{"formula": "fluorinated m-HfO2(-111) (18.3 F nm⁻²) after 4.6 nm⁻² O → 2 F exchanges", "case": "one impact of a neutral 50 eV Ar atom, θi = 0°, aimed at a spot 0.1 Å from the highest-lying Hf atom, trajectory line 1.35 Å from F lying 1.2 Å above the top and 1.67 Å from F lying 1.0 Å above the top, T = 0 K, depth counted down from the host's highest atom, negative above it", "xc": "r²SCAN molecular dynamics", "remark": "one trajectory, not a mean", "gain in potential energy (at 0.8 fs) [eV]": -0.03, "gain in potential energy (at 5 fs) [eV]": 0.03, "gain in potential energy (at 9.2 fs) [eV]": 0.71, "gain in potential energy (at 13.5 fs) [eV]": 4.50, "gain in potential energy (at 18.1 fs) [eV]": 13.86, "gain in potential energy (at 23.7 fs) [eV]": 34.00}